Cr in solid solution in hexagonal Pd2Si (space group P-62m, No. 189) (rich limits set by the pure elements or spontaneous vacancies, ignoring other compounds) was studied in RPBE on r2SCAN geometries (remark: the same calculation in r2SCAN missed its lab check), where its equilibrium activation energy Q for diffusion via Pd vacancies in the Pd-rich limit, measured from its lowest-energy site equals 3.33 eV and its activation energy for Pd-vacancy-mediated diffusion at equilibrium under Si-rich conditions, referenced to the most stable site equals 1.37 eV.